crystal, case, theory, remark, result
amorphous InGaZnO4 of low density (5.24 g/cm³), "Ga atom (neighbours O at 1.82, 1.84 and 1.90 Å; H at 1.56 Å; nearest metal Zn at 3.09 Å; 1.56 Å from the defect) at interstitial H (charge -1; as H on metal; nearest metals Ga at 1.6 Å, Zn at 3.1 Å, Zn at 3.2 Å, Ga at 3.2 Å and Zn at 3.3 Å)", HSE06 ΔSCF on r2SCAN geometries, "not checked against measurements; a learned potential made the glass; usually not the lowest form at this charge; without the cell's charged background, about 0.2 eV higher per unit of positive charge", ΔBE(Ga 2p) relative to the Ga mean in the defect-free film -0.64 eV
amorphous Ga2O3, nearest metal to an H on metal at an O vacancy holding one H (charge +1), r2SCAN ΔSCF, "not checked against measurements; a learned potential made the glass; without the cell's charged background, about 0.2 eV higher per unit of positive charge; some sites include a lasting rearrangement of the glass", "Ga 2p ⟨ΔEb⟩ over 12 Ga sites (zero at the mean Ga binding energy of the film without defects) 0.18 eV; min. ΔBE(Ga 2p) (12 Ga sites, vs. mean Ga BE of the defect-free film) -0.32 eV; shift in Ga 2p core-electron binding energy (ΔCEBE) from the Ga average of the film without defects, maximum of 12 gallium sites 0.62 eV; mean core-level binding-energy shift ΔEB of Ga 2p (5 sites bonded to 3 O and 1 H, zero at the Ga average of the defect-free film) 0.10 eV; mean core-level binding-energy shift ΔEB of Ga 2p (7 sites bonded to 4 O and 1 H, zero at the Ga average of the defect-free film) 0.23 eV"